DFT results

crystal  symmetry  case  functional  remark  result
WS2  -  sheet, +1% biaxial strain in its plane  GGA-PBEsol  -  elastic strain energy 2.712 meV atom⁻¹; average in-plane stress σ2D (+ tensile, − compressive) 1.583 N/m
TiWRu2  No. 123  -1.5% (001) biaxial strain  r²SCAN  doubtful  elastic strain energy 8.451 meV atom⁻¹
PdPb2  No. 140  -1% (001) biaxial strain  PET-OMat-S (machine-learned potential)  -  elastic strain energy 1.567 meV atom⁻¹; avg. in-plane stress (+ = tension) -1.044 GPa
ordered GaAs0.8Sb0.2  No. 44  +0.5% (010) biaxial strain  CHGNet 0.3.0 (machine-learned potential)  -  elastic strain energy 0.154 meV atom⁻¹; avg. in-plane stress (+ = tension) 0.196 GPa
ordered Ti0.5Zr0.5S2  No. 164  -1.2% (0001) biaxial strain  CHGNet 0.3.0+D3(BJ) (machine-learned potential)  -  elastic strain energy 1.456 meV atom⁻¹; avg. in-plane stress (+ = tension) -1.058 GPa
Ti3P2S3  No. 189  -1.5% (0001) biaxial strain  PET-MAD-S 1.6 (machine-learned potential)  -  elastic strain energy 8.819 meV atom⁻¹; avg. in-plane stress (+ = tension) -5.691 GPa
Ta3N5  Cmcm  -2.4% biaxial strain in the (001) plane  CHGNet 0.3.0+D3(BJ) (machine-learned potential)  -  elastic strain energy 17.07 meV atom⁻¹; avg. in-plane stress (+ = tension) -8.803 GPa
kotoite-type Mg3B2O6  -  -1.5% (010) biaxial strain  PET-MAD-S 1.6 (machine-learned potential)  -  elastic strain energy 4.379 meV atom⁻¹; avg. in-plane stress (+ = tension) -5.146 GPa
GeBiSbSe4  -  two-dimensional structure, strained -1.2% along both in-plane axes  LDA  -  elastic strain energy 2.127 meV atom⁻¹; average in-plane stress σ2D (+ tensile, − compressive) -1.522 N/m
W5GeSi2  No. 46  (100) in-plane biaxial strain of +2.4%, no out-of-plane cell relaxation  GGA-PBEsol  -  elastic strain energy 32.76 meV atom⁻¹; avg. in-plane stress (+ = tension) 14.45 GPa
antifluorite K2Te  -  -0.5% (110) biaxial strain  MACE-MPA-0 (machine-learned potential)  -  elastic strain energy 0.200 meV atom⁻¹; avg. in-plane stress (+ = tension) -0.137 GPa
Ge2Si4C  No. 8  -1% (010) biaxial strain  PET-OMAD-S (machine-learned potential)  -  elastic strain energy 2.241 meV atom⁻¹; avg. in-plane stress (+ = tension) -2.111 GPa
KAu3S2  No. 12  -1.5% (001) biaxial strain  PET-MAD-S 1.6+D3(BJ) (machine-learned potential)  doubtful: it relaxed to a cell whose proportions differ from the given one's by over 8%  elastic strain energy 1.008 meV atom⁻¹; avg. in-plane stress (+ = tension) -0.411 GPa
ordered Mg0.5Hg0.5Se  No. 156  ε = -2.25% along [1-100], all other strain components zero  SevenNet-l3i5 (machine-learned potential)  -  elastic strain energy 2.950 meV atom⁻¹; σ_uniaxial (tensile > 0) -1.455 GPa
CaZn3O4  No. 38  (010) in-plane biaxial strain of +2%, no out-of-plane cell relaxation  r²SCAN  doubtful  elastic strain energy 9.297 meV atom⁻¹
ScGe2InTe5  No. 156  (0001) in-plane biaxial strain of +1%, no out-of-plane cell relaxation  GGA-PBE  doubtful: it includes the strain energy of another functional's geometry  elastic strain energy 3.489 meV atom⁻¹
NaBiTi2O6  C2/m  +1% biaxial strain in the (100) plane  CHGNet 0.3.0 (machine-learned potential)  -  elastic strain energy 1.135 meV atom⁻¹; avg. in-plane stress (+ = tension) 1.084 GPa
tetragonal PbTiO3  P4mm  +3.6% uniaxial strain along [001], other dimensions held  GGA-PBE  -  elastic strain energy 2.567 meV atom⁻¹; σ_uniaxial (tensile > 0) 1.581 GPa
In2AlAsSb2  No. 44  +1.2% (100) biaxial strain  LDA  -  elastic strain energy 2.240 meV atom⁻¹; avg. in-plane stress (+ = tension) 1.160 GPa
ordered Ga0.75Al0.25P0.75As0.25  No. 160  (0001) in-plane biaxial strain of +3%, no out-of-plane cell relaxation  GFN1-xTB (tight binding)  -  elastic strain energy 18.99 meV atom⁻¹; avg. in-plane stress (+ = tension) 4.216 GPa
cubic AlF3  -  -3% (001) biaxial strain  PET-MAD-S 1.6 (machine-learned potential)  -  elastic strain energy 24.65 meV atom⁻¹; avg. in-plane stress (+ = tension) -12.19 GPa
ordered Ta0.5Nb0.5C  No. 166  +1.5% uniaxial strain parallel to [0001]  MACE-MPA-0 (machine-learned potential)  -  elastic strain energy 3.265 meV atom⁻¹; σ_uniaxial (tensile > 0) 6.167 GPa
Ga4Al2Sb2PN3  Pm  +2.4% uniaxial strain along [001]  GGA-PBEsol  doubtful  elastic strain energy 3.807 meV atom⁻¹
AuAgHg2  No. 25  -0.75% (001) biaxial strain  GGA-PBE  doubtful: it includes the strain energy of another functional's geometry  elastic strain energy 3.475 meV atom⁻¹
In2GaAs2Sb  No. 164  (0001) in-plane biaxial strain of -2.4%, no out-of-plane cell relaxation  MACE-MPA-0 (machine-learned potential)  -  elastic strain energy 11.32 meV atom⁻¹; avg. in-plane stress (+ = tension) -3.421 GPa
MnCoAs  No. 129  +1% (001) biaxial strain  MACE-MPA-0 (machine-learned potential)  -  elastic strain energy 1.460 meV atom⁻¹; avg. in-plane stress (+ = tension) 1.674 GPa
ordered In0.25Ga0.25Al0.5P  No. 6  -0.75% uniaxial strain parallel to [010]  GFN1-xTB (tight binding)  -  elastic strain energy 0.374 meV atom⁻¹; σ_uniaxial (tensile > 0) -0.712 GPa
Pb3ZrHfSnO9  No. 6  +0.5% uniaxial strain parallel to [100]  PET-OMat-S (machine-learned potential)  -  elastic strain energy 0.159 meV atom⁻¹; σ_uniaxial (tensile > 0) 0.693 GPa
Fe2CoPtNi8  No. 38  ε = -3.6% along [001], all other strain components zero  PET-OMat-S (machine-learned potential)  -  elastic strain energy 17.02 meV atom⁻¹; σ_uniaxial (tensile > 0) -13.86 GPa
GaAl2AsSb2  P3m1  +2% biaxial strain in the (11-20) plane  PET-MAD-S 1.6 (machine-learned potential)  -  elastic strain energy 7.524 meV atom⁻¹; avg. in-plane stress (+ = tension) 2.209 GPa
ZnSiO3  No. 155  +1% (0001) biaxial strain  GGA-PBE  -  elastic strain energy 2.531 meV atom⁻¹; avg. in-plane stress (+ = tension) 4.726 GPa
PtSe2  -  two-dimensional structure, strained +1% along both in-plane axes  GGA-PBE  -  elastic strain energy 2.230 meV atom⁻¹; average in-plane stress σ2D (+ tensile, − compressive) 0.890 N/m